{"compound": "Ir2FeAl", "space_group": "Fm-3m", "method": "phonons alone in PBEsol, with the spins held in order, at 300 K", "ρ_ph(300 K) [uOhm cm]": 7.71, "electron mean free path due to electron-phonon scattering at 300 K [nm]": 43.3}
{"compound": "L10 FePd", "space_group": "P4/mmm", "method": "phonons alone in PBEsol, with the spins held in order, at 300 K", "ρ_ph(300 K) [uOhm cm]": 2.29, "electron mean free path due to electron-phonon scattering at 300 K [nm]": 71.3}
{"compound": "Fe3Rh", "space_group": "Fm-3m", "method": "phonons alone in PBEsol, with the spins held in order, at 300 K", "ρ_ph(300 K) [uOhm cm]": 7.35, "electron mean free path due to electron-phonon scattering at 300 K [nm]": 19.9}
{"compound": "cubic Ir2FeGa", "space_group": "Fm-3m", "method": "phonons alone in PBEsol, with the spins held in order, at 300 K", "ρ_ph(300 K) [uOhm cm]": 7.21, "electron mean free path due to electron-phonon scattering at 300 K [nm]": 46.8}
{"compound": "antiperovskite Fe3SnN", "space_group": "Pm-3m", "method": "phonons alone in PBEsol, with the spins held in order, at 300 K", "ρ_ph(300 K) [uOhm cm]": 132.45, "electron mean free path due to electron-phonon scattering at 300 K [nm]": 1.4}